DFT results

Task: estimate the HSE06 result for a two-dimensional crystal of Ge4H.
Answer: calculated band gap 0.8 eV